DFT results

Ge₃Si₅ (space group R3m) / GGA-PBEsol / heat of formation 0.01 eV atom⁻¹
InGaPAs (space group P4̄m2) / GGA-PBE / a-axis length 4.127 Å / lattice parameter c 11.75 Å / D_calc 4.821 g/cm³ / avg. NN distance rNN 2.502 Å
La₃CoBr₃ (space group Pm3̄m) / PET-OMat-S (machine-learned potential) / heat of formation -1.25 eV atom⁻¹
Pd₃Cu (space group Cmmm) / GGA-PBE / volume per atom 14.6 Å³/atom
Zn₅Hg₂SeTe₆ (space group Imm2) / PET-MAD-S 1.6+D3(BJ) (machine-learned potential) / wavenumber of the lowest-lying optical phonon at the Brillouin zone centre (negative if imaginary) 22.11 cm^-1
SmO (space group Fm3̄m) / LAK / theoretical energy gap 0.00 eV
GeSb2Te4, sheet / DFT-LDA / CBM depth below vacuum 4.32 eV
Mo₂Se₃Te, isolated sheet / GGA-PBE (remark: doubtful) / CBM depth below vacuum 3.63 eV
CaAl2Si2-type BaCd₂As₂ (space group P3̄m1) / GGA-PBEsol / volume per atom 26.8 Å³/atom
Ge₃Si (space group P3m1) / GGA-PBEsol / a-axis length 3.960 Å / lattice parameter c 13.05 Å / D_calc 4.609 g/cm³ / avg. NN distance rNN 2.425 Å / minimum first-shell distance around Ge 2.416 Å / first-shell Ge bond distance (max.) 2.470 Å
Fe₂IrNi₅ (space group I4/mmm), under an applied pressure of 16 GPa / revTPSS / magnetization M 1.19 μB per atom
InBAs₂ (space group P3m1) / LAK (remark: doubtful: it includes the strain energy of another functional's geometry) / heat of formation 0.21 eV atom⁻¹
orthorhombic Mo₂C, under an applied pressure of 2.5 GPa / CHGNet 0.3.0 (machine-learned potential) / wavenumber of the lowest-lying optical phonon at the Brillouin zone centre (negative if imaginary) 72.56 cm^-1
V₃Mn₃Sn₂ (space group Pm), under an applied pressure of 2.5 GPa / r²SCAN (remark: doubtful) / electronic density of states near the Fermi level (within about 0.2 eV) 0.691 states/eV per atom / spin polarization around the Fermi energy 9.42 % / maximum spin magnetic moment on a single atom 2.816 μ_B
Lu2O3 (space group R-3c) / GGA-PBEsol / reciprocal of the direction-averaged inverse hole effective mass 1.385 m₀
Al₆N₃P₂As (space group P3m1) / TPSS / theoretical energy gap 0.00 eV